Calculated properties

Crystal	Space group	Functional	Calculated minimum direct energy gap [eV]
barium calcium oxide BaCa2O3	#71	DFT (LDA)	2.723